- Sc7CBr12 in R3: r2SCAN-L density of states within about 0.4 eV of the Fermi level 0.409 states/eV per atom
- HfZr2Ti2N5 in Immm: AM05 density of states within about 0.4 eV of the Fermi level 0.398 states/eV per atom
- LaB3O6 in C2/c, O-site P (PO) (site 1 of 3), 1 in every 36 substituted: DFT-PBEsol (remark: doubtful: the cell isn't fully relaxed) calculated widest gap near the Fermi level 2.267 eV, calculated gap between filled and empty levels 1.166 eV
- MgZr6Al in P4/mmm, Al-site Ga (GaAl), 1 in every 4 substituted: DFT-HSE06 density of states within about 0.4 eV of the Fermi level 0.718 states/eV per atom
- MgScCuZn in F-43m, (110) surface, 4.5 Å film: v2-sregTM density of states within about 0.2 eV of the Fermi level 0.656 states/eV per atom
- MgHf2C in P63/mmc, neutral Hf vacancy, 32-atom cell: r2SCAN+rVV10 density of states within about 0.4 eV of the Fermi level 0.603 states/eV per atom
- Nb2Al in I4/mcm, Al-site Zn (ZnAl), 1 in every 16 substituted: DFT-PBEsol density of states within about 0.4 eV of the Fermi level 0.716 states/eV per atom
- Hf3Zr2CN4 in I4mm: DFT-PBEsol density of states within about 0.4 eV of the Fermi level 0.267 states/eV per atom
- Cr3Fe2Ir4 in Immm: DFT (LDA) (remark: not the ground state; doubtful) density of states within about 0.4 eV of the Fermi level 1.212 states/eV per atom, spin polarisation near the Fermi level -14.68 %, largest spin moment on one atom 2.206 μB
- AgCu7 (110) in P4/mmm, t_film = 9.2 Å: BEEF-vdW work function 4.57 eV
- Ni2Co3Cu3Al8 in Amm2: BEEF-vdW density of states within about 0.4 eV of the Fermi level 0.447 states/eV per atom
- ordered Cd0.6Zn0.4Te (010) in Cm, t_film = 6.7 Å: r2SCAN+rVV10 (remark: doubtful: it includes the strain energy of another functional's geometry) surface energy 0.40 J/m²
- Hf3GeO8 in P2/m, Hf-site Y (YHf) (site 1 of 2), 1 in every 6 substituted: MVS net spin moment of the cell 1.003 μB, largest spin moment on one atom 0.699 μB
- ordered Ag2Te0.5Se2.5 (110) in I4/m, t_film = 12.3 Å: optB88-vdW density of states within about 0.2 eV of the Fermi level 0.511 states/eV per atom
- KBaHgSb in F-43m: DFT-PBEsol lowest optical phonon at the zone centre (negative if imaginary) 44.15 cm⁻¹
- Ti5NbIr6 (001) in Immm, t_film = 12.2 Å: HISS calculated band gap 0.00 eV